[r²SCAN+rVV10] zinc aluminum telluride Zn3Al2Te6 (space group R3): rms thermal displacement of Zn atoms parallel to c at 298 K = 0.126 Å, rms displacement of Zn perpendicular to c at 298 K = 0.126 Å, rms thermal displacement of Al atoms parallel to c at 298 K = 0.108 Å, rms displacement of Al perpendicular to c at 298 K = 0.114 Å, rms thermal displacement of Te atoms parallel to c at 298 K = 0.105 Å, rms displacement of Te perpendicular to c at 298 K = 0.110 Å
[r²SCAN with HSE06 band edges] monoclinic HfO2 (space group P21/c), Sc on Hf's site: relaxation energy E_rel (electron capture, initial charge 0) = 1.07 eV
[r²SCAN+rVV10] strontium scandium gallium selenide Sr2ScGaSe5 (space group Cmc21): root-mean-square displacement of gallium atoms along a at 298 K = 0.093 Å, b-axis RMS displacement of Ga at 298 K = 0.105 Å, rms thermal displacement of Ga atoms parallel to c at 298 K = 0.101 Å, root-mean-square displacement of selenium atoms along a at 298 K = 0.093 Å, b-axis RMS displacement of Se at 298 K = 0.101 Å, rms thermal displacement of Se atoms parallel to c at 298 K = 0.098 Å
[r²SCAN] CoIr2Ga4 (space group R-3m): unsigned quadrupole coupling constant (QCC) of Ir = 40.8 MHz, max. NQR freq. (Ir) = 20.4 MHz
[r²SCAN + spin-orbit coupling] intermetallic MoCrAl (space group I4mm): anisotropy constant K = 0.11 MJ/m³, MCA energy = 0.030 meV per magnetic atom
[HSE06 + spin-orbit coupling] magnesium cadmium sulfide Mg4CdS5 (space group P3m1), electron transport: maximum S²σ/τ at 300 K = 1.8 ×10¹⁰ W/(m K² s), maximum S²σ/τ at 600 K = 3.4 ×10¹⁰ W/(m K² s), maximum S²σ/τ at 900 K = 4.9 ×10¹⁰ W/(m K² s)
[r²SCAN] intermetallic SrIrZn2Ga (space group P4/mmm), recoil-free γ-ray resonance absorption by iridium-193: electric quadrupole splitting at the iridium nucleus = -0.15 mm/s
[r²SCAN with HSE06 band edges] rutile SnO2 (space group P42/mnm), interstitial Si (remark: further charges may be stable): (+/0) thermodynamic transition level above the valence band edge = 2.81 eV
[r²SCAN] lithium silver neptunium selenide Li3AgNp2Se6 (space group C2/m): electric field gradient Vzz at Ag = 1.26 ×10²¹ V/m², η of the EFG at Ag = 0.51
[r²SCAN+rVV10 with HSE06 band edges] NbAs(001) [I41md] deposited on NaMgF3(101) [Pnma] (remark: this method failed a lab check: a barrier's change between two metals on one substrate): n-type Schottky barrier height = 4.17 eV, p-type Schottky barrier height = 5.44 eV